According to DFT-PBEsol, the (100) facet of SnAlS2 (I4/mcm) (film thickness 7.8 Å) has a γ_surf of 0.14 J/m^2.
At the DFT-PBEsol level, Ag substituting for In in Ca2Zn3In (Cm) (1 in 4) shows an energy of substitution of 0.36 eV.
At the DFT-PBEsol level, hedyphane (Pb3Ca2As3O12Cl) shows a bulk modulus B0 of 65 GPa.
At the DFT-PBEsol level, the (101) surface of WPtAu (P4/nmm) (8.1 Å film) shows a γ_surf of 2.11 J/m^2.
At the DFT (LDA) level, Al2V2B (Amm2) shows a calculated band gap of 0.00 eV.
According to rVV10, an antimony-on-sulfur substitution (site 1 of 3) in Pt3TeS3Se2 (P3m1) (1 of 12 replaced) has an electronic DOS in a window of about ±0.4 eV centered on the Fermi energy of 0.306 states/eV per atom.
At the optB88-vdW level, the (100) facet of NbCs2Cl4I2 (I4/mmm) (film thickness 15.4 Å) (remark: doubtful: it includes the strain energy of another functional's geometry) shows a γ_surf of 0.23 J/m^2.
At the DFT (r2SCAN) level, AlGa2N2As (P3m1) shows an electronic DOS in a window of about ±0.4 eV centered on the Fermi energy of 0.102 states/eV per atom.
According to vdW-DF-C09, the (110) facet of CoCrTi2 (Fm-3m) (film thickness 8.4 Å) has an electron work function of 4.18 eV.
At the hybrid DFT (HSE06) level, OsCo3V4 (Im-3m) (remark: doubtful: it includes the strain energy of another functional's geometry) shows a ΔHf of -0.34 eV/atom.
According to DFT (r2SCAN), Au4CdMg3Ba3 (Cm) has a theoretical density of 7.724 g/cm3, an average nearest-neighbour interatomic distance of 2.977 Å, a lattice parameter along the a axis of 17.79 Å, a lattice constant b of 4.491 Å, a lattice constant c of 8.440 Å and a cell angle beta (conventional cell) of 118.0 °.
According to WC, the (10-10) facet of AlGa3Ag (P6_3mc) (film thickness 5.1 Å) (remark: doubtful: it includes the strain energy of another functional's geometry) has a γ_surf of 0.74 J/m^2.
According to DFT (r2SCAN), a silicon-on-gallium substitution (site 1 of 3) in ordered In0.5Ga0.375Al0.125Sb (Pm) (1 of 6 replaced) has a lattice parameter along the a axis of 7.749 Å, a lattice constant b of 4.525 Å, a lattice constant c of 14.63 Å, an average bond length at the dopant site (4 nearest neighbors) of 2.667 Å and a relative variation of the volume per atom of 0.197 %.
According to r2SCAN+SOC, the (0001) facet of Mo3V2Nb4 (P-3m1) (film thickness 16.3 Å) has a calculated band gap of 0.00 eV.
According to hybrid DFT (HSE06), the (001) surface of ThPo2Br2 (C2/m) (13.5 Å film) (remark: doubtful: it includes the strain energy of another functional's geometry) has a γ_surf of 0.04 J/m^2.
At the PBEsol+D3(BJ) level, a neutral missing sulfur atom (site 3 of 3) in Zn6S5Se (C2) (36-atom cell, μi = μi(pure element)) (remark: doubtful: it includes the strain energy of another functional's geometry) shows a defect formation energy of 4.23 eV.
At the optB88-vdW level, InAgCa2Se4 (I-42m) shows a calculated band gap of 1.13 eV.
According to hybrid DFT (HSE06), neutral selenium on the sulfur site in CdPb2SSe2 (Imm2) (30 atoms per supercell) has a calculated max. energy gap near EF of 0.860 eV and a calculated E_LUMO − E_HOMO of 0.860 eV.
According to DFT (LDA), Zr3NbPd2 (P4/mmm) has an electronic DOS in a window of about ±0.2 eV centered on the Fermi energy of 1.150 states/eV per atom.
According to vdW-DF3-opt1, NiCaBa3 (R-3m) has an electronic DOS in a window of about ±0.4 eV centered on the Fermi energy of 0.891 states/eV per atom.
At the PET-OMat-S (machine-learned potential) level, a rhodium-on-cobalt substitution (next to 12 Co) in AlCo7 (Fm-3m) (1 of 28 replaced) shows an energy of substitution of 0.03 eV.
At the SOGGA level, neutral zirconium on the molybdenum site in ordered ZrW0.5Mo0.5C2 (P2/m) (32 atoms per supercell) shows an electronic DOS in a window of about ±0.4 eV centered on the Fermi energy of 0.314 states/eV per atom.
According to optB88-vdW, Cu3MoSe4 (P-43m) has an electronic DOS in a window of about ±0.4 eV centered on the Fermi energy of 0.768 states/eV per atom.
According to PET-OMat-S+D3(BJ) (machine-learned potential), TaAg2CuSSe3 (Cm) has a speed of sound (shear waves, polycrystal) of 1.611 km/s and a Debye temperature derived from elastic moduli of 182.0 K.